Simulation summary

Calculations on an O vacancy (charge +1; the missing O was bonded to 4 In; nearest metals In at 2.2 Å, In at 2.3 Å, In at 2.5 Å, In at 2.5 Å and Ga at 3.5 Å) in low-density amorphous InGaZnO4 (5.53 g/cm³) with hybrid DFT (HSE06) (remark: not checked against measurements; a learned potential made the glass) yield an energy relative to the average of the states with one more and one fewer electron (positive means this form is never stable) of 0.76 eV.